First-principles data

crystal	space group	case	method	formation energy E_f [eV]
InScZnO₄	#160	neutral interstitial fluorine (Fᵢ), 28-atom supercell, elemental reference states	SevenNet-l3i5+D3(BJ) (machine-learned potential)	-1.80
In₄GaP₂Sb₃	#8	neutral phosphorus vacancy (V_P) (next to 4 In), 30-atom supercell, elemental reference states	PET-MAD-S 1.6 (machine-learned potential)	2.54
NaBH8O7	P-1	neutral O vacancy (site 5 of 7), 34-atom cell, from the pure elements	PBE+D3(BJ)	3.64
ScGe₂NbO₈	#82	neutral niobium on the germanium site (Nb_Ge) (site 1 of 2), 24-atom supercell, elemental reference states	PBEsol	-2.20
Bi₂O₂Te	#139	neutral tellurium on the bismuth site (Te_Bi), 25-atom supercell, elemental reference states	r²SCAN	2.11
Al₂SbAs	#115	neutral antimony on the arsenic site (Sb_As), 32-atom supercell, elemental reference states	PBEsol	0.57
LaCo₂B₂	#139	neutral lanthanum on the cobalt site (La_Co), 25-atom supercell, elemental reference states	PET-OMat-S (machine-learned potential)	6.42
Hf₅Si₃	#193	neutral interstitial hydrogen (Hᵢ), 32-atom supercell, Si-rich conditions	PBE	-0.22